DFT results

* Ti2B2C in R-3m, #166: PBE shear modulus μ 225 GPa, modulus of elasticity in tension 519 GPa
* C15 Laves phase Pd2Ba in Fd-3m, #227, element: H: PBE average binding energy of interstitial H 0.23 eV/atom, relative volume change on filling with hydrogen 5.7 %, energy of the H-filled structure relative to competing phases -4 meV/atom, ΔV per inserted H atom 7.5 Å³, mean hydrogen binding energy in the H-filled host 0.23 eV
* PaRh6SbAs3 in P-6m2: r2SCAN average volume per atom 16.4 Å³/atom
* vanadium pentoxide (V2O5) in C2/m, #12: r²SCAN+rVV10 calculated density 3.46 g/cm³, energy relative to competing phases 35 meV/atom, atomization energy per atom 5.90 eV/atom; vs lab value: V2O5 (Pmmn): density = 3.357 g/cm³; V2O5 (orthorhombic, Pmmn): cohesive energy = 3802 kJ/mol (atomization energy at 0 K)